We ran HSE06 hybrid DFT on Sc3Ga (Immm) (remark: doubtful: it includes the strain energy of another functional's geometry) and found that its ΔE relative to P63/mmc is -30.43 meV atom⁻¹. We ran PET-MAD-S 1.6 (machine-learned potential) on zinc-blende mercury selenide (F-43m, No. 216) and found that its ΔE relative to P63/mmc is -90.81 meV atom⁻¹. We ran DFT-LDA on Bi2CaTl2 (Cmcm, No. 63) (remark: doubtful: it includes the strain energy of another functional's geometry) and found that its ΔE relative to P63/mmc is -137.2 meV atom⁻¹. When Pd (Im-3m) is calculated with DFT-LDA (remark: doubtful), the ΔE relative to P63/mmc is 46.99 meV atom⁻¹. We ran r²SCAN+D3(BJ) on fluorite-type SrCl2 (Fm-3m) and found that its ΔE relative to P63/mmc is -149.0 meV atom⁻¹. When AlV3 (Cmcm, No. 63) is calculated with PET-OMAD-S (machine-learned potential), the ΔE relative to P63/mmc is -60.91 meV atom⁻¹. We ran HSE12 on Mn3Sn (Fm-3m, No. 225) (remark: not the ground state; doubtful: it includes the strain energy of another functional's geometry) and found that its ΔE relative to P63/mmc is 154.3 meV atom⁻¹. We ran AM05 on TiO2 (titanium dioxide) (P6222, No. 180) (started as P6222) and found that its ΔE relative to P63/mmc is 15.24 meV atom⁻¹. When tetragonal GaMn3 is calculated with r2SCAN meta-GGA (remark: not the ground state), the ΔE relative to P63/mmc is 66.83 meV atom⁻¹, the VRH Poisson's ratio is 0.228, the longitudinal acoustic velocity (polycrystalline average) is 5.146 km/s, the aggregate shear-wave velocity V_S is 3.054 km/s and the elastic-constant Debye temperature T_D is 429.5 K. When CGaRe2 (P-6m2, No. 187) is calculated with RPA@r²SCAN, the ΔE relative to P63/mmc is -143.8 meV atom⁻¹. When V2AlC (vanadium aluminum carbide) (R3m, No. 160) is calculated with RPA@r²SCAN, the ΔE relative to P63/mmc is 17.39 meV atom⁻¹. We ran MACE-MPA-0 (machine-learned potential) on Pt2Sn3 (R-3c) and found that its ΔE relative to P63/mmc is 42.21 meV atom⁻¹.